Computed values

nitinol [P31m] | r²SCAN | states at the Fermi level per eV per atom of its element (Ti 3d) 0.86 | states at the Fermi level per eV per atom of its element (Ni 3d) 0.36
Cu2NiSbS4 [I-42m] | r²SCAN | states at the Fermi level per eV per atom of its element (Cu 3d) 0.15 | states at the Fermi level per eV per atom of its element (Ni 3d) 0.82 | states at the Fermi level per eV per atom of its element (Sb 5s) 0.12 | states at the Fermi level per eV per atom of its element (Sb 5p) 0.073 | states at the Fermi level per eV per atom of its element (S 3p) 0.24
Er2Mg [I4/mmm] | r²SCAN | states at the Fermi level per eV per atom of its element (Er 5d) 0.75
NpOs2 [Fd-3m] | r²SCAN | states at the Fermi level per eV per atom of its element (Np 6d) 0.33 | states at the Fermi level per eV per atom of its element (Np 5f) 1.14 | states at the Fermi level per eV per atom of its element (Os 5d) 0.78
Ag2BiSbTe4 [P2/m] | r²SCAN+rVV10 | states at the Fermi level per eV per atom of its element (Te 5p) 0.14
ScAl5 [Cmmm] | r²SCAN | states at the Fermi level per eV per atom of its element (Sc 3d) 0.45 | states at the Fermi level per eV per atom of its element (Al 3p) 0.19
LaNiPtSn2 [P4/nmm] | r²SCAN | states at the Fermi level per eV per atom of its element (La 5d) 0.82 | states at the Fermi level per eV per atom of its element (La 4f) 0.096 | states at the Fermi level per eV per atom of its element (Ni 3d) 0.48 | states at the Fermi level per eV per atom of its element (Pt 5d) 0.42 | states at the Fermi level per eV per atom of its element (Sn 5s) 0.043 | states at the Fermi level per eV per atom of its element (Sn 5p) 0.39
La2YBi3 [P-3m1] | r²SCAN+rVV10 | states at the Fermi level per eV per atom of its element (La 5d) 0.11 | states at the Fermi level per eV per atom of its element (La 4f) 0.027 | states at the Fermi level per eV per atom of its element (Y 4d) 0.091 | states at the Fermi level per eV per atom of its element (Bi 6s) 0.00 | states at the Fermi level per eV per atom of its element (Bi 6p) 0.073
Cu14ZnGe [Amm2] | r²SCAN | states at the Fermi level per eV per atom of its element (Cu 3d) 0.11 | states at the Fermi level per eV per atom of its element (Zn 3d) 0.011 | states at the Fermi level per eV per atom of its element (Ge 4s) 0.092 | states at the Fermi level per eV per atom of its element (Ge 4p) 0.46
Y3Sb2S [Immm] | r²SCAN+rVV10 | states at the Fermi level per eV per atom of its element (Y 4d) 0.46 | states at the Fermi level per eV per atom of its element (Sb 5s) 0.003 | states at the Fermi level per eV per atom of its element (Sb 5p) 0.098 | states at the Fermi level per eV per atom of its element (S 3p) 0.042
arsenic [Cmce] | r²SCAN+rVV10 | states at the Fermi level per eV per atom of its element (As 4s) 0.001 | states at the Fermi level per eV per atom of its element (As 4p) 0.004
LaNiGa2 [Cmmm] | r²SCAN | states at the Fermi level per eV per atom of its element (La 5d) 0.82 | states at the Fermi level per eV per atom of its element (La 4f) 0.077 | states at the Fermi level per eV per atom of its element (Ni 3d) 0.51 | states at the Fermi level per eV per atom of its element (Ga 4s) 0.020 | states at the Fermi level per eV per atom of its element (Ga 4p) 0.50
Ta3Mo [Pmma] | r²SCAN | states at the Fermi level per eV per atom of its element (Ta 5d) 0.77 | states at the Fermi level per eV per atom of its element (Mo 4d) 0.59
Ag6AuIn [P4/mmm] | r²SCAN | states at the Fermi level per eV per atom of its element (Ag 4d) 0.045 | states at the Fermi level per eV per atom of its element (Au 5d) 0.061 | states at the Fermi level per eV per atom of its element (In 5s) 0.11 | states at the Fermi level per eV per atom of its element (In 5p) 0.52
VPt6Ag [P4/mmm] | r²SCAN | states at the Fermi level per eV per atom of its element (V 3d) 1.72 | states at the Fermi level per eV per atom of its element (Pt 5d) 0.97 | states at the Fermi level per eV per atom of its element (Ag 4d) 0.17
InGa2 [I4/mmm] | r²SCAN | states at the Fermi level per eV per atom of its element (In 5s) 0.13 | states at the Fermi level per eV per atom of its element (In 5p) 0.22 | states at the Fermi level per eV per atom of its element (Ga 4s) 0.11 | states at the Fermi level per eV per atom of its element (Ga 4p) 0.27
Sr2Ni2Ge [R-3m] | r²SCAN+rVV10 | states at the Fermi level per eV per atom of its element (Sr 4d) 0.65 | states at the Fermi level per eV per atom of its element (Ni 3d) 0.52 | states at the Fermi level per eV per atom of its element (Ge 4s) 0.028 | states at the Fermi level per eV per atom of its element (Ge 4p) 0.37
MnCmOTe2 [C2/m] | r²SCAN | states at the Fermi level per eV per atom of its element (Mn 3d) 0.19 | states at the Fermi level per eV per atom of its element (Cm 6d) 0.046 | states at the Fermi level per eV per atom of its element (Cm 5f) 0.022 | states at the Fermi level per eV per atom of its element (O 2p) 0.025 | states at the Fermi level per eV per atom of its element (Te 5s) 0.011 | states at the Fermi level per eV per atom of its element (Te 5p) 0.38
YRh2P2 [P4/nmm] | r²SCAN | states at the Fermi level per eV per atom of its element (Y 4d) 0.48 | states at the Fermi level per eV per atom of its element (Rh 4d) 0.49 | states at the Fermi level per eV per atom of its element (P 3p) 0.24
BaAu2 [I4_1/amd] | r²SCAN | states at the Fermi level per eV per atom of its element (Ba 5d) 0.49 | states at the Fermi level per eV per atom of its element (Au 5d) 0.052
Mg2Cu2Zn [C2/c] | r²SCAN | states at the Fermi level per eV per atom of its element (Cu 3d) 0.054 | states at the Fermi level per eV per atom of its element (Zn 3d) 0.006
HoCoIn5 [P4/mmm] | r²SCAN | states at the Fermi level per eV per atom of its element (Ho 5d) 0.36 | states at the Fermi level per eV per atom of its element (Co 3d) 0.68 | states at the Fermi level per eV per atom of its element (In 5s) 0.034 | states at the Fermi level per eV per atom of its element (In 5p) 0.18
PdPt2Sn4 [R-3m] | r²SCAN | states at the Fermi level per eV per atom of its element (Pd 4d) 0.20 | states at the Fermi level per eV per atom of its element (Pt 5d) 0.17 | states at the Fermi level per eV per atom of its element (Sn 5s) 0.064 | states at the Fermi level per eV per atom of its element (Sn 5p) 0.29
Sc12Co5Al [Immm] | r²SCAN | states at the Fermi level per eV per atom of its element (Sc 3d) 0.70 | states at the Fermi level per eV per atom of its element (Co 3d) 0.39 | states at the Fermi level per eV per atom of its element (Al 3p) 0.55
WMnPt6 [P4/mmm] | r²SCAN | states at the Fermi level per eV per atom of its element (W 5d) 1.38 | states at the Fermi level per eV per atom of its element (Mn 3d) 0.036 | states at the Fermi level per eV per atom of its element (Pt 5d) 0.41
Sc4Zn3Si [R-3m] | r²SCAN | states at the Fermi level per eV per atom of its element (Sc 3d) 1.08 | states at the Fermi level per eV per atom of its element (Zn 3d) 0.019 | states at the Fermi level per eV per atom of its element (Si 3p) 0.055
Mg2Ni3Ga2 [R-3m] | r²SCAN | states at the Fermi level per eV per atom of its element (Ni 3d) 0.41 | states at the Fermi level per eV per atom of its element (Ga 4s) 0.044 | states at the Fermi level per eV per atom of its element (Ga 4p) 0.34
LaNi3Ga2 [P6/mmm] | r²SCAN | states at the Fermi level per eV per atom of its element (La 5d) 0.66 | states at the Fermi level per eV per atom of its element (La 4f) 0.064 | states at the Fermi level per eV per atom of its element (Ni 3d) 0.45 | states at the Fermi level per eV per atom of its element (Ga 4s) 0.034 | states at the Fermi level per eV per atom of its element (Ga 4p) 0.31
Ru5CuAl6 [Immm] | r²SCAN | states at the Fermi level per eV per atom of its element (Ru 4d) 0.68 | states at the Fermi level per eV per atom of its element (Cu 3d) 0.13 | states at the Fermi level per eV per atom of its element (Al 3p) 0.14
BaPtIn [P2_13] | r²SCAN | states at the Fermi level per eV per atom of its element (Ba 5d) 0.45 | states at the Fermi level per eV per atom of its element (Pt 5d) 0.20 | states at the Fermi level per eV per atom of its element (In 5s) 0.050 | states at the Fermi level per eV per atom of its element (In 5p) 0.68
Zr6SnBi [Amm2] | r²SCAN | states at the Fermi level per eV per atom of its element (Zr 4d) 0.76 | states at the Fermi level per eV per atom of its element (Sn 5s) 0.011 | states at the Fermi level per eV per atom of its element (Sn 5p) 0.19 | states at the Fermi level per eV per atom of its element (Bi 6s) 0.010 | states at the Fermi level per eV per atom of its element (Bi 6p) 0.13
Ti2AgSn [P4/mmm] | r²SCAN | states at the Fermi level per eV per atom of its element (Ti 3d) 0.47 | states at the Fermi level per eV per atom of its element (Ag 4d) 0.043 | states at the Fermi level per eV per atom of its element (Sn 5s) 0.002 | states at the Fermi level per eV per atom of its element (Sn 5p) 0.068